GGA-PBEsol predicts that Cd3S2Se [P3m1] has a m_h* (harmonic average over directions) of 0.273 m₀.
GGA-PBEsol gives Zr4Cu4HgGe [Cmmm] a lattice constant a of 4.144 Å, a b-axis length of 13.11 Å, a c lattice constant of 6.153 Å, a density of 8.867 g cm⁻³, an avg. NN distance r_NN of 2.605 Å and a shortest Zr–neighbor distance in the first coordination shell of 2.752 Å.